Compound; Symmetry; Case; Theory; Average distance between the defect C atom and 4 neighboring N atoms [angstrom]
beta-silicon nitride; P6_3/m; substitutional C impurity at the Si site, charge state 0, Cs symmetry; RPBE at r²SCAN's lattice; 1.533